First-principles data

C10H8BrN3O2 (space group P2_1/m); r²SCAN+D3(BJ); E_f: -0.07 eV per atom
PbHgZnTe3 (space group I4mm); PET-MAD-S 1.6 (machine-learned potential); E_f: -0.22 eV per atom
InTi4NiSe8 (space group F-43m); optB88-vdW (remark: doubtful: it includes the strain energy of another functional's geometry); E_f: -0.96 eV per atom
CaCd (space group Pnma); optPBE-vdW; E_f: -0.36 eV per atom
SnAl2GeP4 (space group Fmm2); PBEsol; E_f: -0.17 eV per atom
ZrMoSn2S8 (space group C2/m); PET-MAD-S 1.6 (machine-learned potential); E_f: -0.84 eV per atom
Zr6RuGa2 (space group P-62m); HSE06; E_f: -0.49 eV per atom
Cs2NaRhF6 (space group Fm-3m); HSE06; E_f: -2.57 eV per atom
Zr2Pt2Se5Te3 (space group P3m1); HSE06+D3(BJ) (remark: doubtful: it includes the strain energy of another functional's geometry); E_f: -0.92 eV per atom
Nb3Ru5Ir4 (space group Pmmm); MS1; E_f: -0.43 eV per atom
SrPdNiAl5 (space group Imm2); LDA (remark: doubtful: it includes the strain energy of another functional's geometry); E_f: -0.59 eV per atom
PbCd2ZnSe4 (space group Cm); HSE06; E_f: -0.65 eV per atom
Sc2C (space group P-3m1); PET-OMat-S (machine-learned potential); E_f: -0.47 eV per atom
Ta2WCo5Ni4 (space group Pmm2); SevenNet-l3i5 (machine-learned potential); E_f: -0.18 eV per atom
TiZrCN (space group R3m); RPA@r²SCAN; E_f: -1.38 eV per atom
Sn2Ge9Si5 (space group R3m); PBEsol; E_f: 0.06 eV per atom
RbAsBr4 (space group C2); r2SCAN; E_f: -1.10 eV per atom
Sn2ZrS3Te3 (space group P3m1); rev-vdW-DF2; E_f: -0.60 eV per atom
InBi3STe5 (space group Cm); r2SCAN (remark: doubtful: it includes the strain energy of another functional's geometry); E_f: -0.32 eV per atom
La6SbPO6 (space group Cm); MACE-MPA-0 (machine-learned potential); E_f: -2.96 eV per atom
BaLaRu2O6 (space group P4/mmm); MS-B86bl (remark: doubtful: it includes the strain energy of another functional's geometry); E_f: -1.83 eV per atom
GaB2N2P (space group Fmm2); rev-vdW-DF2; E_f: -0.46 eV per atom
Ir5Co2SiGe3 (space group P3m1); MACE-MPA-0 (machine-learned potential); E_f: -0.05 eV per atom
Bi2SbTe4 (space group Imma); HSE06; E_f: -0.13 eV per atom
Lu5CSe4 (space group I4/m); SevenNet-0 (machine-learned potential); E_f: -1.53 eV per atom
Mo3MnIn2C2 (space group P3m1); PET-OMat-S (machine-learned potential); E_f: -0.03 eV per atom
C4H5N3O5 (space group P-1); LDA (remark: doubtful: it includes the strain energy of another functional's geometry); E_f: -0.74 eV per atom
Mg2Co2CuO5 (space group Amm2); r2SCAN; E_f: -1.48 eV per atom
WAu4 (space group I4/m); r2SCAN; E_f: 0.45 eV per atom
Cu3Bi (space group P6_3/mmc); PBEsol; E_f: 0.15 eV per atom
SrAgTeCl (space group P4/nmm); PBEsol+D3(BJ); E_f: -1.46 eV per atom
CoIrAl (space group F-43m); SOGGA; E_f: 0.03 eV per atom